First-principles data

amorphous SiO2 with 4.1 OH per nm², C atom (in C3H9OSi; bonded to 3 H and O) of the adsorbed product of the step O-H* + SiMe3(OMe) → O-SiMe2(OMe)* + CH4, coverage 0.69 per nm² by PBEsol ΔSCF on r²SCAN+rVV10 geometries (remark: its lab check passed, but had no case like this; one small patch, and a learned potential made the glass; the surface is metastable, as it has a lower form; the product may have lower forms) → C 1s core-electron binding energy (CEBE) from the adsorbate-free substrate's vacuum level on a scale anchored to one measured line 292.09 eV